silanol-terminated alpha-cristobalite SiO₂ (101) surface, 4.9 OH nm⁻², all single silanols, etch step (*O)3SiF + HF(g) + HF(g) → (*O)2SiF2 + *OH + HF(g) (HF breaking the Si-O back bond, with a second HF as the proton's relay), 1.63 nm² cell
functional: RPBE//r²SCAN+rVV10
remark: r2SCAN+rVV10 missed its lab check on barriers
barrier height measured from the adsorbed state: 1.57 eV
ETS − E_separated reactants: 0.86 eV
activation energy of the reverse reaction, measured from the adsorbed products: 0.26 eV

Si(100)-(2×1), with one H on each dimer atom, reaction Si-H* + Mn(iPr-amd)2 → Si-Mn(iPr-amd)* + HiPr-amd (ligand exchange on a hydrogen-ended surface; iPr-amd = N,N'-diisopropylacetamidinato), 1.18 nm² cell
functional: r²SCAN+rVV10
remark: not checked against measurements; crowded by its periodic images
ΔE‡ (from the adsorbed state): 0.50 eV
ETS − E(separated reactants): -0.32 eV
reverse reaction barrier relative to the adsorbed product state: 0.81 eV

H-covered Ge(001)-2×1, reaction SiH3CH3(g) + H* → SiH2CH3* + H2(g) (exchange with a surface group; the two bonds swap partners) at a surface Ge atom, 2.56 nm² cell
functional: RPBE//r²SCAN+rVV10
remark: not checked against measurements
ΔE‡ (from the adsorbed state): 2.28 eV
ETS − E(separated reactants): 2.48 eV
reverse reaction barrier relative to the adsorbed product state: 2.53 eV
overall barrier height, largest energy difference between any state and a later, higher one, counting desorption: 2.48 eV